The Si vacancy in 4H-SiC (P63mc) (4H polytype, quasicubic silicon site, +2 charge state, without phonon-electron scattering, orientational average) was studied in r²SCAN + T-matrix and Boltzmann transport (remark: this method missed its lab check on dopants that give free carriers; the defect's scattering is probably a little low; the change in the bonds probably reaches beyond the atoms calculated; rough, as its electronic state depends on the k-points; a lower structure may have been missed; this charge state may not be the stable one; sensitive to a small gap between the defect's levels), where its defect concentration giving ΔκL/κL,0 = −10% at 300 K equals 2.7e+18 cm⁻³ and its defect concentration giving ΔκL/κL,0 = −50% at 300 K equals 3.7e+19 cm⁻³.